When CuCd2InS4 (100) [I-42m] (slab thickness = 14.1 Å) is calculated with DFT (PBEsol), the EA is 4.25 eV.

We ran HSE06 hybrid DFT on the (100) surface of HfNiGe [Pnma] (6.4 Å film) and found that its density of states N(E) averaged over approximately E_F ± 0.2 eV is 0.294 states/eV per atom.

When Ca2LaYGa4Si2Ge2 [C2/m] is calculated with DFT-LDA, the calculated energy band gap is 0.00 eV.

When RuBiSb [P2_1/c] is calculated with MACE-MPA-0 (machine-learned potential), the bulk modulus B_0 is 93 GPa.

When a 2D slab of VSe5 [Cmcm] (1L) is calculated with r²SCAN+D3(BJ), the cleavage energy E_cl is 0.33 J/m^2.

We ran r2SCAN meta-GGA on KLiS (11-20) [P6_3/mmc] (slab thickness = 8.3 Å) and found that its ionization potential (IP) is 4.35 eV.

When a Sc atom occupying a Ta lattice site in a sheet of TaMoS2Te2 (sublattice concentration 1/6) is calculated with rev-vdW-DF2, the density of states N(E) averaged over approximately E_F ± 0.4 eV is 0.561 states/eV per atom.

We ran PET-OMat-S (machine-learned potential) on the neutral N interstitial in Sc6ZrS8 [Fm-3m] (30-atom simulation cell, with respect to the elemental phases) and found that its defect formation energy is 1.37 eV.

When a Sb atom occupying a Sn lattice site (site 2 of 3) in Sn3PtS3Se5 [P3m1] (sublattice concentration 1/9) is calculated with HSE06 hybrid DFT (remark: doubtful: it includes the strain energy of another functional's geometry), the substitution energy is 1.09 eV.

We ran r2SCAN meta-GGA on a Ca atom occupying a Nb lattice site in Nb3Au [Pm-3n] (sublattice concentration 1/24) and found that its substitution energy is 1.21 eV.

When vanadium oxydifluoride [Pnn2] is calculated with r2SCAN meta-GGA, the cell parameter a is 5.380 Å, the length of lattice vector b is 7.380 Å and the length of lattice vector c is 5.180 Å.

When Rb3K2CuP2 [R-3m] is calculated with HSE06 hybrid DFT, the ΔE_f is -0.28 eV atom⁻¹.

We ran HSE06 hybrid DFT on a Mg atom occupying a Li lattice site in LiZrPdAl [F-43m] (sublattice concentration 1/8) and found that its calculated widest gap in the density of states around E_F is 0.539 eV and its calculated E_gap (HOMO-LUMO) is 0.000 eV.

When MnCoPt2Pd2Ni10 [I4/mmm] is calculated with r2SCAN meta-GGA, the net magnetization is 0.89 Bohr magnetons per atom.

When the neutral O interstitial in Sr2MgAu4Ge3 [P-4m2] (supercell size: 30 atoms) is calculated with r2SCAN meta-GGA, the maximum host-atom displacement Δr_max is 0.189 Å.

We ran r2SCAN meta-GGA on Sr substituting for Ca (site 1 of 2) in Ca4SmB3O10 [Cm] (1 in 8) (remark: doubtful: the cells may be in different spin or electronic states, so their differences needn't come from the stated change) and found that its largest local magnetic moment (spin contribution) is 4.855 μ_B.

When a neutral Sn vacancy defect in SnPt3S4Se4 [P3m1] (supercell size: 48 atoms) is calculated with rVV10, the density of states N(E) averaged over approximately E_F ± 0.4 eV is 0.364 states/eV per atom.

When neutral As on the Sb site (site 3 of 5) in In2Al6As3Sb5 [R3m] (supercell size: 48 atoms) is calculated with HSEsol, the calculated widest gap in the density of states around E_F is 0.379 eV and the calculated E_gap (HOMO-LUMO) is 0.379 eV.

When Cu substituting for Ag in AuAg2 [I4/mmm] (1 in 18) is calculated with r²SCAN+SOC, the density of states N(E) averaged over approximately E_F ± 0.4 eV is 0.265 states/eV per atom.

When MnPd4 (001) [I4/m] (slab thickness = 7.8 Å) is calculated with DFT-LDA (remark: not the ground state), the electron work function is 5.19 eV.

We ran r²SCAN+rVV10 on a neutral Mg vacancy defect (site 2 of 2) in Mg2PbMnO6 [R3] (supercell size: 40 atoms) and found that its calculated widest gap in the density of states around E_F is 1.269 eV and its calculated E_gap (HOMO-LUMO) is 0.000 eV.

We ran SevenNet-0+D3(BJ) (machine-learned potential) on Sr2Ag2ZrSe3S2 [C2/m] and found that its volume is 23.6 Å³ per atom.

We ran r²SCAN+rVV10 on a neutral S-on-Mn antisite (site 1 of 2) in MnBi2S4 [C2/m] (28-atom cell, from the pure elements) (remark: not the ground state; doubtful: it includes the strain energy of another functional's geometry) and found that its defect formation energy is 3.73 eV.

We ran r2SCAN meta-GGA on AuIn6Bi2 [P2/m] and found that its minimum interatomic distance is 2.824 Å.

When a neutral S vacancy defect in Hf4ZnN2S [P-6m2] (32-atom simulation cell, with respect to the elemental phases) is calculated with DFT (PBEsol), the defect formation energy is 3.82 eV.

We ran r2SCAN meta-GGA on IrCo2Al4 (0001) [R-3m] (slab thickness = 12.9 Å) and found that its electron work function is 4.58 eV.

We ran HLE16 on Cd3ZnS3Se (010) [Cm] (slab thickness = 6.1 Å) and found that its ionization potential (IP) is 7.41 eV.

When a thin (100)-oriented layer of Sc4SiPS2 (≈10 Å thick, Sc → Al substitution at the outermost Sc sites) is calculated with r2SCAN meta-GGA (remark: doubtful), the density of states N(E) averaged over approximately E_F ± 0.2 eV is 0.222 states/eV per atom.

We ran HSE06 hybrid DFT on In2GaAsSb2 (100) [I-4m2] (slab thickness = 8.8 Å) and found that its EA is 3.72 eV.

We ran r²SCAN+D3(BJ) on neutral Sr on the Ba site in Ba2Sr7 [P-31m] (supercell size: 27 atoms) and found that its calculated E_gap (HOMO-LUMO) is 0.000 eV.

We ran HSE06 hybrid DFT on YCo4Sn6 (001) [I-42m] (slab thickness = 13.9 Å) and found that its electron work function is 4.91 eV.

We ran r²SCAN+rVV10 on a neutral Si vacancy defect (7-fold site) in Ti2Si3 [P6_3/mmc] (supercell size: 40 atoms) and found that its density of states N(E) averaged over approximately E_F ± 0.4 eV is 0.537 states/eV per atom.